| Crystal | Space group | Case | Functional | MLIP adsorption energy of N (MLIP-relaxed structure, no DFT relaxation) [eV] | MLIP adsorption energy of O (MLIP-relaxed structure, no DFT relaxation) [eV] | E_ads(N) − E_ads(O) from an MLIP (MLIP-relaxed structure, no DFT relaxation) [eV] |
|---|---|---|---|---|---|---|
| hexagonal MnPtAl(0001) surface | P63/mmc | slab: large | learned potential, on a structure that it relaxed and DFT didn't | -0.04 | -0.70 | 0.67 |
| orthorhombic MnGaB(0 1 0) surface | Cmmm | slab: large | learned potential, on a structure that it relaxed and DFT didn't | 0.51 | 0.39 | 0.12 |